First-principles data

At the rev-vdW-DF2//r²SCAN+rVV10 level, bis(ethylcyclopentadienyl)ruthenium adsorbed on a full inhibitor layer of diethyl disulfide (bound by Et2S2 → 2 C2H5S*; 2.5 per nm²) on Ru(0001) (clean surface) (1.57 nm² periodic slab model) (remark: not checked against measurements) shows an adsorption energy for molecular (undissociated) adsorption, negative if favorable of -0.49 eV.
According to ωB97M-V//r²SCAN+rVV10, RuO4 adsorbed on a full inhibitor layer of (dimethylamino)trimethylsilane (bound by SiMe3(NMe2) + H* → SiC3H9* + C2H7N; 0.7 per nm²) on methylated amorphous SiO2 with 2.8 Si-CH3/nm² and 1.4 OH/nm² (model of SiOCH) (1.45 nm² periodic slab model) (remark: not checked against measurements; one patch of a glass that a learned potential made; the slab may have a lower form) has an adsorption energy for molecular (undissociated) adsorption, negative if favorable of -0.58 eV.
At the rev-vdW-DF2//r²SCAN+rVV10 level, dichlorobis(cyclopentadienyl)hafnium adsorbed on amorphous Si3N4 with 4.3×10¹⁴ cm⁻² NH2 and 4.3×10¹⁴ cm⁻² NH (1.16 nm² periodic slab model) (remark: not checked against measurements; one patch of a glass that a learned potential made; the reference surface relaxed to a lower form; the slab has a lower form) shows an adsorption energy for molecular (undissociated) adsorption, negative if favorable of -0.85 eV.
At the rev-vdW-DF2//r²SCAN+rVV10 level, Mo(CO)6 adsorbed on a full inhibitor layer of hexanethiol (bound by HexSH → C6H13S* + ½ H2; 6.1 per nm²), less one molecule per cell, on bare W(110) (1.48 nm² cell) (remark: not checked against measurements; the reference layer relaxed to a lower form) shows an adsorption energy for molecular (undissociated) adsorption, negative if favorable of -0.41 eV.
According to r²SCAN+rVV10, bis(ethylcyclopentadienyl)ruthenium adsorbed on a full inhibitor layer of 1,3-dimethylimidazol-2-ylidene (bound by IMe → C5H7N2* + ½ H2; 3.4 per nm²) on clean (100)-oriented TiN surface (1.78 nm² periodic slab model) (remark: not checked against measurements; its electronic state is in doubt) has an adsorption energy for molecular (undissociated) adsorption, negative if favorable of -0.83 eV.
According to rev-vdW-DF2//r²SCAN+rVV10, MoO2Cl2 adsorbed on a full inhibitor layer of butanethiol (bound by BuSH → C4H9S* + ½ H2; 6.1 per nm²) on Cu(111) (clean surface) (1.48 nm² periodic slab model) (remark: not checked against measurements) has an adsorption energy for molecular (undissociated) adsorption, negative if favorable of -0.50 eV.
At the rev-vdW-DF2//r²SCAN+rVV10 level, HfCl4 adsorbed on a full inhibitor layer of (dimethylamino)trimethylsilane (bound by SiMe3(NMe2) → SiC5H14N* + ½ H2; 2.0 per nm²) on bare Mo(110) (1.54 nm² cell) (remark: not checked against measurements; it binds more strongly between the inhibitors) shows an adsorption energy for molecular (undissociated) adsorption, negative if favorable of -0.37 eV.
According to ωB97M-V//r²SCAN+rVV10, HfI4 adsorbed on a full inhibitor layer of butylphosphonic acid (bound by BuPO3H2 + OH* → PC4H10O3* + H2O; 3.3 per nm²), less one molecule per cell, on a-HfO2 slab with 6.7 surface OH per nm² (1.19 nm² periodic slab model) (remark: not checked against measurements; one patch of a glass that a learned potential made) has an adsorption energy for molecular (undissociated) adsorption, negative if favorable of -1.87 eV.
At the HSE06-D3(BJ)//r²SCAN+rVV10 level, pentakis(dimethylamido)tantalum adsorbed on a-Al2O3 slab with 7.2 surface OH per nm² (1.11 nm² periodic slab model) (remark: not checked against measurements; crowded by its periodic images; includes a rearrangement of the surface; one patch of a glass that a learned potential made; the slab has a lower form) shows an adsorption energy for molecular (undissociated) adsorption, negative if favorable of -1.68 eV.